Simulation summary

diffusion Monte Carlo on cohesion (with LDA's fixed nodes) predicts that RbIO₃ (R3m) has a DMC atomization energy per atom of 3.03 eV/atom.

diffusion Monte Carlo on cohesion (with LDA's fixed nodes) gives Be₁₁C₄N₂ (R3̄m) a DMC atomization energy per atom of 5.03 eV/atom.

diffusion Monte Carlo on cohesion (with LDA's fixed nodes) predicts that IO₂ (P2₁/c) has a DMC atomization energy per atom of 2.26 eV/atom.

diffusion Monte Carlo on cohesion (with LDA's fixed nodes) gives CaBe2As2 (P-3m1) a DMC atomization energy per atom of 3.58 eV/atom.

diffusion Monte Carlo on cohesion (with LDA's fixed nodes) predicts that I2O5 (P21/c) has a DMC atomization energy per atom of 2.41 eV/atom.

diffusion Monte Carlo on cohesion (with LDA's fixed nodes) gives ZrSe3 (P21/m) a DMC atomization energy per atom of 4.69 eV/atom.

diffusion Monte Carlo on cohesion (with LDA's fixed nodes) predicts that CaZrTeO6 (P321) has a DMC atomization energy per atom of 5.35 eV/atom.

diffusion Monte Carlo on cohesion (with LDA's fixed nodes) predicts that chalcopyrite MgSiP₂ has a DMC atomization energy per atom of 3.77 eV/atom.